DFT (r2SCAN) gives hydrogen interstitial (H_i) in amorphous InGaZnO4 (structure 8, 168 atoms per cell) (remark: a learned potential made the glass; the activation energy is too high, to judge by measurements; corrected for the glass's own relaxation) a long-range migration barrier from the lowest-energy site, charge state +1 of 1.37 eV.